| Formula | Space group | Functional | Remark | Result | observed |
|---|---|---|---|---|---|
| hafnium zirconium nitride HfZr3N | Pm-3m | MACE-MPA-0 (machine-learned potential) | without LO-TO splitting | highest phonon wavenumber at q = 0 (without LO–TO splitting) 446 cm^-1 | - |
| zirconium iridium nickel silicide ZrIrNiSi2 | I-4m2 | HSE06 | - | computed Eg 0.00 eV | - |
| ZrIrP | F-43m | PET-OMAD-S (machine-learned potential) | - | lowest zone-center optical phonon frequency (negative if imaginary) 186.7 cm^-1; directionally averaged lattice thermal conductivity κL at 300 K 5.832 W m⁻¹ K⁻¹; direction-averaged lattice contribution to the thermal conductivity at 300 K with every element isotopically pure 5.890 W m⁻¹ K⁻¹ | - |
| hafnium tantalum niobium carbide HfTa2Nb3C6 | P4mm | PET-MAD-S 1.6 (machine-learned potential) | - | lowest zone-center optical phonon frequency (negative if imaginary) 62.51 cm^-1 | - |
| magnesium lead selenide Mg3PbSe4 | I-42m | r2SCAN | - | total (electronic + ionic) dielectric constant 8.4 | - |
| LiGaSTe | Cc | PBEsol | - | atomic volume 24.1 Å3/atom | - |
| chalcopyrite CuGaS2 | - | r2SCAN | - | compression modulus 86 GPa | bulk modulus 96 GPa (chalcopyrite) |
| K4H4TeSSe2 | Cm | PBEsol | without LO-TO splitting | highest phonon wavenumber at q = 0 (without LO–TO splitting) 2480 cm^-1 | - |
| Sn2Ge9C | P3m1 | N12 | - | density of states within about 0.4 eV of the Fermi energy 0.134 states/eV per atom | - |
| Si2Al | P4/mmm | WC | - | density of states within about 0.2 eV of the Fermi energy 0.406 states/eV per atom; average Fermi velocity 10.07 10⁵ m/s | - |
| Ba2CaZn | Cmm2 | r2SCAN | - | lattice parameter a 5.645 angstrom; b-axis length 5.650 angstrom; unit cell dimension c 10.82 angstrom; calculated density 3.657 g/cm³; ⟨dNN⟩ 3.486 angstrom; mean interatomic distance between calcium and its 4 nearest neighbouring atoms 3.211 angstrom | - |
| LiZrIrNi | F-43m | rSCAN | - | atomic volume 14.7 Å3/atom | - |